At the PBEsol level, Ni3Al3Ga (R-3m) shows a volume of 13.1 Å³/atom.
According to LDA, a neutral S vacancy in Y2SSeH2 (P-3m1) (24-atom cell) has a calculated gap between filled and empty levels of 0.757 eV.